compound  space group  system  experiment  theory  remark  result
intermetallic CoCu  #164  -  -  MEAM (force field)  -  mean atomic volume 11 Å³/atom
niobium molybdenum selenide (NbMoSe4)  #51  sheet, 4 layers  -  PBE+rVV10L  -  calculated E_gap 0.0 eV
Sb4SSe2Te3  #8  sheet, 1 layer  -  r²SCAN+D3(BJ)  -  calculated minimum direct energy gap 1.075 eV
2H-SiC  #186  -  a = 3.082, c = 5.039 Å (α, hexagonal)  GGA-PBEsol  -  unit cell dimension a 3.078 Å; length of lattice vector c 5.050 Å
(110)-oriented intermetallic FeCu surface  #123  3.5 Å film  -  GGA-PBE  -  net spin moment 1.5 μB/atom
W3NbTe6S2  -  sheet  -  LDA  doubtful: it includes the strain energy of another functional's geometry  alloy formation energy referenced to the corresponding W2Te3S and Nb2Te3S sheets 9.682 meV per atom
potassium copper selenide (KCu4Se3)  #123  neutral K vacancy (V_K), 32-atom cell, from the pure elements  -  GGA-PBEsol  -  formation enthalpy 2.2 eV
tungsten sulfide (WS2)  -  neutral W vacancy (V_W) in a sheet, 36-atom cell  -  revTPSS  -  ionization potential (IP) 5.7 eV
ZrSiS  #67  neutral Zr vacancy (V_Zr), under +1.6% of biaxial strain in the (110) plane, 24-atom cell, from the pure elements  -  r²SCAN  doubtful: it includes the strain energy of another functional's geometry  formation enthalpy 4.8 eV
NbWGeSi3  #6  -  -  GGA-PBEsol  -  heat of formation -0.4 eV/atom
GeSi5N8  #6  neutral N vacancy (V_N) (site 8 of 8), 28-atom cell  -  GGA-PBEsol  -  mean outward relaxation of the nearest neighbours around the defect -0.046 Å; max. displacement of host atoms 0.054 Å
Ta5NbC6  C2/m  (010) surface, 9.5 Å film  -  SevenNet-0 (machine-learned potential)  -  E_surf 2.8 J/m²